{"formula": "diamond (C)", "case": "Au_C, charge +1, spin 1, about C3v symmetry, nucleus: C with 4 C at 1.54 to 1.57 Å, 2.95 Å from the atom with the most spin, mean of 3 alike", "xc": "hybrid DFT (HSE06)", "principal ¹³C hyperfine value (smallest in size) [MHz]": 5.68, "principal ¹³C hyperfine value (middle in size) [MHz]": 7.26, "principal ¹³C hyperfine value (largest in size) [MHz]": 7.49, "core-polarization part of the isotropic ¹³C hyperfine coupling [MHz]": -1.01}